Within r²SCAN, orthorhombic Rh4Sr3Ge4 (No. 71) is found to have a maximum ρλ over the transport axes of 45.2 ×10⁻¹⁶ Ω m².
monoclinic La6GeAs3P2 (No. 12) was studied in r2SCAN+rVV10, where its Bader volume averaged over La sites equals 23.1 Å³, its Bader volume averaged over Ge sites equals 35.9 Å³, its Bader volume averaged over As sites equals 35.3 Å³ and its Bader volume averaged over P sites equals 33.6 Å³.
Within r²SCAN, tetragonal ZnIr4La2As3 (No. 115) is found to have an unscreened intraband plasma energy of 3.12 eV, a smallest principal Drude plasma energy ħω_p of 2.15 eV, a lowest plasmon excitation energy of 15.27 eV, a solar energy absorption of an opaque layer of 50 %, a VLT (10 nm film) of 26 % and a hyperbolic spectral bandwidth Δ(ħω) of 0.00 eV.
Within r²SCAN, monoclinic HgMgLiF6 (No. 15) is found to have a calculated direct band gap of 0.52 eV and a calculated Eg (with SOC) of 0.51 eV.
Within r2SCAN+rVV10, monoclinic TcK2I4Cl2 (No. 12) is found to have a total magnetic moment per atom of 0.00 μ_B/atom.
monoclinic ScTlLiBr5 (No. 15) was studied in r2SCAN+rVV10, where its principal EFG component Vzz at the Sc site equals 1.34 ×10²¹ V/m², its η of the EFG at Sc equals 0.60, its Sc quadrupolar coupling magnitude equals 7.11 MHz and its frequency of the uppermost Sc NQR line equals 1.47 MHz.
Within r²SCAN, tetragonal CoPrSb2 (No. 129) is found to have a PDOS(EF) of praseodymium 5d orbitals per eV per atom of Pr of 0.33, a PDOS(EF) of cobalt 3d orbitals per eV per atom of Co of 0.58, a PDOS(EF) of antimony 5s orbitals per eV per atom of Sb of 0.028 and a PDOS(EF) of antimony 5p orbitals per eV per atom of Sb of 0.25.
Within r2SCAN shifted to the HSE06 gap, orthorhombic MnMgAc2S5 (No. 36) is found to have a real part of the refractive index for E ∥ a at 589 nm of 2.55, a RI at 589 nm (along b) of 2.52 and a refractive index at 589 nm for light polarized along c of 2.52.
Within r²SCAN, tetragonal Cu2RhHf (No. 139) is found to have an elastic stiffness C11 of 256 GPa, an elastic stiffness C12 of 177 GPa, an elastic stiffness C13 of 136 GPa, an elastic stiffness C33 of 227 GPa, an elastic stiffness C44 of 98.4 GPa and an elastic stiffness C66 of 37.5 GPa.
1T-ZrSe2 (P-3m1) was studied in r2SCAN+rVV10, where its splitting of the top two valence bands equals 0.00 eV.
Within r2SCAN+rVV10 shifted to the HSE06 gap, MoSbOF9 (P21/c) is found to have a n∞ of 1.58, a high-frequency dielectric constant of 2.51, an index of refraction at 589 nm of 1.60, a Δn(λ → ∞) of 0.052, a birefringence at a wavelength of 589 nm of 0.055 and an Abbe number Vd of 47.
rhombohedral In2CaSb2 (No. 166) was studied in r2SCAN+rVV10, where its compression modulus equals 44 GPa.